DFT results

Y3CoZn2 in P4/mmm, at 2 GPa
functional: r²SCAN
calculated band gap: 0.00 eV

cubic P in Pa3̄
functional: r2SCAN+D3(BJ)
calculated band gap: 1.79 eV
expt.: P (black phosphorus): band gap 0.3 eV (multilayer)

orthorhombic CO₂ in Cmce
functional: evGW0@r2SCAN
calculated band gap: 10.92 eV

2H-Ge, biaxially strained by +4.5% in the (112̄0) plane
functional: PBEsol
calculated band gap: 0.00 eV

cubic Sr₂HgGe in Fm3̄m
functional: HSE06
calculated band gap: 0.23 eV

trigonal ZrTa₃Si₂C₆ in P3m1
functional: BLYP
calculated band gap: 0.00 eV

tetragonal AuIn₃As₂S₂ in P4̄m2
functional: TPSSh
remark: doubtful: the run may have ended in a false, metastable or unconverged electronic or spin state
calculated band gap: 0.27 eV

Ba2LaRuO6 in R-3
functional: HSE06
calculated band gap: 2.24 eV

rhombohedral CdSiCl₆ in R3̄
functional: HSE06
calculated band gap: 3.66 eV

ZrS₂, freestanding sheet
functional: LDA
calculated band gap: 1.13 eV

triclinic Sr₆FeCoC₈ in P1̄
functional: r²SCAN
calculated band gap: 0.00 eV

Sc4InAl2N7 in R-3m
functional: MS-PBEl
calculated band gap: 1.05 eV

orthorhombic Ba₃SrAu₂O in Cmmm
functional: PBEsol
calculated band gap: 0.00 eV

monoclinic C₅H₅Cl₃Ti in P2₁/m, at p = 2 GPa
functional: rVV10
calculated band gap: 2.32 eV

scheelite SrWO₄ in I4₁/a, ε_[110] = -3%, uniaxial
functional: optB88-vdW
calculated band gap: 4.19 eV

tetragonal WO₃ in P4/nmm, sheared by +0.75% between the [001] and [100] axes
functional: AM05
calculated band gap: 0.40 eV
expt.: WO3 (P21/c): band gap 2.6 eV (n-type)

rhombohedral ordered K₀.₅Na₀.₅SrCl₃ in R3, biaxially strained by -2.4% in the (101̄0) plane
functional: HSE06
calculated band gap: 6.64 eV

C2H6Se6 in P21/c, at 2 GPa
functional: PBE0
remark: doubtful
calculated band gap: 1.09 eV

tetragonal YAg₂Ga₂ in I4/mmm, at p = 5 GPa
functional: SCAN+rVV10
calculated band gap: 0.00 eV

tetragonal Lu₃Ru₂Al in P4/mmm, -3.6% biaxial (001) strain at constant perpendicular cell length
functional: r²SCAN
calculated band gap: 0.00 eV

Hg2Pb2SSe3 in P3m1
functional: optB86b-vdW
remark: doubtful: the gap is so narrow that the bands may be crossed or inverted
calculated band gap: 0.14 eV

rhombohedral Cu₂TeI₆ in R3̄
functional: optB88-vdW
calculated band gap: 0.81 eV

rhombohedral Ca₂Co₃P in R3̄m
functional: PBEsol+SOC
calculated band gap: 0.00 eV

trigonal Sr₂MgTe₃ in P3̄m1
functional: HSE06
calculated band gap: 2.40 eV